Simulation summary

O3 Sr1 Zr1 (No. 62), (1 0 0) facet, 8.7 Å film by r2SCAN -> E_vac − E_VBM 6.1 eV
F6 Na2 Th1 (No. 189), neutral vacant Na site (Va_Na), 27-atom cell, from the pure elements by PBEsol -> energy of formation 6.5 eV
Ge1 La1 Pt1 (No. 109), (1 1 0) facet, 7.5 Å film by PET-OMat-S (machine-learned potential) -> surface energy per unit area 0.9 J/m²
ilmenite-type LiTaO3 (No. 148), (0001) facet, 4.8 Å film by MACE-MPA-0 (machine-learned potential) -> surface energy per unit area 0.3 J/m²